compound & symmetry & theory & Debye temperature from elastic constants [K] \\
\hline
cubic MnRuIrGe & F-43m, No. 216 & PBEsol & 387.9 \\
In2S & P21/m & PBEsol & 215.8 \\
orthorhombic HfIn$_2$ & Cmmm, No. 65 & PBEsol & 251.5 \\
Cd4ZnS5 & R3m & PBEsol & 235.5 \\
orthorhombic CrMo$_3$Fe$_2$ & Amm2, No. 38 & MACE-MPA-0 (machine-learned potential) & 448.5 \\
rhombohedral BaSrSbCl & R3m, No. 160 & HISS & 123.4 \\
tetragonal tantalum diarsenide (TaAs$_2$) & I4/mmm, No. 139 & PBEsol & 373.4 \\
orthorhombic ScCo$_2$Ga$_3$ & Cmcm, No. 63 & r2SCAN & 383.2 \\
monoclinic La$_3$InSn$_3$ & C2/m, No. 12 & PBEsol & 218.9 \\
monoclinic YScTaNbO$_8$ & P2, No. 3 & MACE-MPA-0 (machine-learned potential) & 416.1 \\
tetragonal Co$_2$ZnSi & P4/mmm, No. 123 & PBEsol & 507.2 \\
triclinic Cu$_4$P$_4$As$_3$N$_5$ & P1, No. 1 & PET-MAD-S 1.6 (machine-learned potential) & 435.4 \\
orthorhombic Rh$_2$InP & Pmmn, No. 59 & PBEsol & 366.1 \\
triclinic HgZnCdSSe$_2$ & P1, No. 1 & Stillinger-Weber (force field) & 241.5 \\
monoclinic Ba$_2$CP$_2$Br$_2$ & C2/m, No. 12 & PET-MAD-S 1.6 (machine-learned potential) & 165.1 \\
hexagonal SrHOBr & P6$_3$mc, No. 186 & PBEsol & 240.6 \\
monoclinic NaLiPb$_2$S$_3$ & Cm, No. 8 & PBEsol & 193.8 \\
orthorhombic ZrHf$_2$Se & Cmcm, No. 63 & PET-OMat-S (machine-learned potential) & 255.7 \\
monoclinic V$_3$Rh$_7$ & C2/m, No. 12 & PBEsol & 509.1 \\
orthorhombic YPtGa$_4$ & Cmcm, No. 63 & PBEsol & 281.3 \\
rhombohedral SnGe$_3$S$_6$SeTe & R3m, No. 160 & PET-OMat-S (machine-learned potential) & 282.9 \\
ZnPb3Se4 & Pm-3m & HSE06 & 214.2 \\
monoclinic MgTl$_2$SiTe$_2$Se$_2$ & C2, No. 5 & HSE06 & 137.0 \\
monoclinic Ba$_3$In$_2$P$_4$ & C2/m, No. 12 & SevenNet-0 (machine-learned potential) & 182.6 \\
HfBi3 & Cmcm & r2SCAN & 161.3 \\
rhombohedral SrNiSi$_2$ & R3m, No. 160 & PBEsol & 392.9 \\
tetragonal Y$_2$SnS & I4$_1$/amd, No. 141 & HSE06 & 315.6 \\
tetragonal Cu$_2$NiAlTe$_4$ & I-42m, No. 121 & PET-OMat-S (machine-learned potential) & 133.3 \\
Ni2CuSn & Pmmm & MACE-MPA-0 (machine-learned potential) & 362.2 \\
rhombohedral InGaCrAlO$_6$ & R3, No. 146 & SevenNet-l3i5 (machine-learned potential) & 602.6 \\
orthorhombic Mg$_2$Rh & Cmcm, No. 63 & PBEsol & 381.8 \\
Zr3MoC2N2 & Cm & PBEsol & 671.6 \\